Simulation summary

[r2SCAN meta-GGA] CaLa2PtO6 [P21/c], (10-1)-oriented surface, O termination above O, O and La: surface energy = 1.39 J/m²
[r²SCAN+U] CaZnFe(AsO4)2(O2) [P-1], (001) surface, ending in half a plane of CaO2 over As: surface energy = 0.62 J/m²
[r²SCAN+rVV10] K2Na3SiP3 [Pnma], (001) surface, ending in Na over P: surface energy = 0.48 J/m²
[r2SCAN meta-GGA] Ca3Au [Pnma], (010)-oriented surface, Ca termination above CaAu: surface energy = 0.53 J/m²
[r2SCAN meta-GGA] W4Mo5 [I4/mmm], (100)-oriented surface, a half layer of Mo termination above W2Mo: surface energy = 3.55 J/m²
[r2SCAN meta-GGA] SrCuScTe2S [Cmcm], (001)-oriented surface, a half layer of SrCuS termination above Te: surface energy = 0.47 J/m²
[r²SCAN+rVV10] RbAuUSe3 [Cmcm], (010) surface, ending in half a plane of Rb over 2 Se: surface energy = 0.36 J/m²
[r2SCAN meta-GGA] SrRu2As2 [I4/mmm], (103) surface, ending in Ru over As: surface energy = 1.15 J/m²
[r²SCAN+rVV10] defect chalcopyrite ZnIn2Se4, (100)-oriented surface, Se termination above Se and ZnIn2: surface energy = 0.62 J/m²
[r²SCAN+U+rVV10] In2CrTiF8 [P-1], (010)-oriented surface, a half layer of In termination above 2 F: surface energy = 0.30 J/m²
[r²SCAN+rVV10] CdIn4Sb4Se [R3m], (11-20)-oriented surface, CdIn4Sb4Se termination above CdIn4Sb4Se: surface energy = 0.52 J/m²
[r²SCAN+rVV10] K2NdP2S7 [P21/c], (001) surface, ending in KS over P: surface energy = 0.62 J/m²